Q: What does r2SCAN give for HfRh₂Si (Cmcm)?
A: The Rh 4d partial density of states at the Fermi level per eV per Rh atom is 0.47, the Hf 5d partial density of states at the Fermi level per eV per Hf atom is 0.58 and the Si 3p partial density of states at the Fermi level per eV per Si atom is 0.24.

Task: estimate the r2SCAN result for Ga₈Ni₆Si (R-3).
Answer: (ρλ)_max (worst transport axis) 19.2 ×10⁻¹⁶ Ω m²